[HSE06 hybrid DFT] In3PO4 (#173), sulfur dopant on an oxygen site, Wyck. 2b, frac. coords. 1/3 2/3 0.19 (remark: further charges may be stable): (2-/0) charge transition level above the VBM = 1.09 eV, (2-/0) charge transition level below the CBM = 0.09 eV
[r²SCAN + spin-orbit coupling] HfGeTe (#129), p-type conduction (remark: The undoped crystal's own electrons and holes change the coefficient by 10 μV/K or more up to 10²¹ per cm³ at 300 K, up to 10²¹ at 600 K and up to 10²¹ at 900 K, and the second set's often at heavier doping and lower temperature too. Those values, of which some even have their sign reversed, hang on the overlap, and on giving electrons and holes the same relaxation time. r2SCAN can close a real gap. HSE06 gives these bands no gap): Seebeck coefficient (1e+18 cm⁻³ doping, 300 K) = 1 uV/K, Seebeck coefficient (1e+19 cm⁻³ doping, 300 K) = 1 uV/K, Seebeck coefficient (1e+20 cm⁻³ doping, 300 K) = 0 uV/K, Seebeck coefficient (1e+21 cm⁻³ doping, 300 K) = -4 uV/K
[r2SCAN meta-GGA] AgP2O6 (#63), T/K = 300: κL along a = 3.4 W m-1 K-1, phonon thermal conductivity along b = 4.1 W m-1 K-1, c-axis lattice thermal conductivity = 9.3 W m-1 K-1
[r²SCAN + spin-orbit coupling] Sc3MnFe8 (R3m): mL(Mn) with spins along the c direction = 0.003 Bohr magnetons, m_orb(Mn) for M ∥ a = 0.003 Bohr magnetons